Formula  Case  Theory  Remark  ⁷¹Ga quadrupolar coupling constant C_Q [MHz]
non-crystalline InGaZnO4 formed by cooling at 270 kelvin per picosecond  Ga atom (bonded to 4 O; 3.72 Å from the defect) at an O vacancy (charge 0; the missing O was bonded to 2 In and 1 Zn; nearest metals Zn at 1.7 Å, In at 1.8 Å, In at 2.3 Å, Ga at 3.2 Å and Ga at 3.2 Å)  HSE06 on r2SCAN geometries  such values missed their lab check; a learned potential made the glass  20.6